DFT results

With r²SCAN, we obtain for RaMn2As2 in No. 139 a shear modulus of 31 GPa and a Young's modulus of 77 GPa.

Calculations on Sb2TeSe2 in C2/m with r²SCAN+rVV10 yield a shear modulus of 17 GPa and a Young's modulus of 42 GPa.

Calculations on Al2Si2O7 in No. 15 with r²SCAN yield a shear modulus of 88 GPa and a Young's modulus of 220 GPa.

Calculations on CaIrO3 in Pnma with r²SCAN yield a shear modulus of 71 GPa and a Young's modulus of 191 GPa.

With r²SCAN, we obtain for MnGe in P213 a shear modulus of 57 GPa and a Young's modulus of 138 GPa.

With r²SCAN, we obtain for In2Ga4O9 in No. 165 a shear modulus of 84 GPa and a Young's modulus of 223 GPa.

Calculations on Sc2S3 in No. 12 with r²SCAN yield a shear modulus of 43 GPa and a Young's modulus of 105 GPa.

Calculations on Li2Mn4N3 in No. 14 with r²SCAN yield a shear modulus of 69 GPa and a Young's modulus of 168 GPa.

With r²SCAN+rVV10, we obtain for ScRuGe in No. 189 a shear modulus of 93 GPa and a Young's modulus of 234 GPa.

With r²SCAN, we obtain for CaZr2Ir2 in I4/mmm a shear modulus of 34 GPa and a Young's modulus of 92 GPa.

With r²SCAN, we obtain for Sc2Co5AlB2 in No. 127 a shear modulus of 124 GPa and a Young's modulus of 303 GPa.

With r²SCAN, we obtain for AlPO4 in No. 4 a shear modulus of 20 GPa and a Young's modulus of 44 GPa. As measured, AlPO4 (berlinite, P3121) has a shear modulus of 33 GPa (298 K, isotropic average, constant electric field).

With r²SCAN, we obtain for SrGeN in No. 129 a shear modulus of 28 GPa and a Young's modulus of 74 GPa.

Calculations on NaLaNb2O7 in No. 119 with r²SCAN yield a shear modulus of 41 GPa and a Young's modulus of 107 GPa.

With r²SCAN, we obtain for Fe5Pt3 in No. 65 a shear modulus of 52 GPa and a Young's modulus of 145 GPa.

Calculations on Pb7GeTe8 in No. 225 with r²SCAN+rVV10 yield a shear modulus of 29 GPa and a Young's modulus of 72 GPa.